First-principles data

PbTe<sub>3</sub> [P4/mmm], Si interstitial | r2SCAN+rVV10 | binding energy of one added Si atom: -0.38 eV | volume that one added Si atom takes up: 98.9 Å³ | change of the cell's net moment with one Si atom added: 0.00 μB
Pd<sub>9</sub>Si<sub>2</sub> [Pnma], Si interstitial | r²SCAN | binding energy of one added Si atom: 1.57 eV | volume that one added Si atom takes up: 13.9 Å³ | change of the cell's net moment with one Si atom added: 0.00 μB
LaNi<sub>2</sub>ZnAl<sub>4</sub> [Immm], Si interstitial | r²SCAN (remark: with the framework broken) | binding energy of one added Si atom: -0.79 eV
Sr<sub>8</sub>Al<sub>7</sub> [P2<sub>1</sub>3], Si interstitial | r²SCAN | binding energy of one added Si atom: 0.17 eV | volume that one added Si atom takes up: 1.5 Å³ | change of the cell's net moment with one Si atom added: -1.25 μB
monoclinic Nb6C5 [C2/m], interstitial Si | r²SCAN | binding energy of one added Si atom: -3.20 eV | volume that one added Si atom takes up: 13.4 Å³ | change of the cell's net moment with one Si atom added: 0.00 μB
MnFeCo<sub>6</sub> [Amm2], Si interstitial | r²SCAN (remark: with the framework broken) | binding energy of one added Si atom: -2.65 eV
ScRhAl<sub>5</sub> [P4/mmm], Si interstitial | r²SCAN (remark: with one Al atom pushed out of its site, sensitive to the k-mesh, with the framework broken) | binding energy of one added Si atom: -1.77 eV